DFT results

1. Ag3Al (Pmmn, no. 59): r²SCAN theoretical density 8.750 g/cm³, average distance from each atom to its closest neighbor 2.829 Å, a-axis lattice constant 4.624 Å, lattice constant b 5.737 Å, c-axis lattice parameter 5.016 Å, average bond length from Ag to its 12 closest atoms 2.868 Å [experimental value: Ag3Al (Mn type (cP20), P4332): density = 8.7 g/cm³]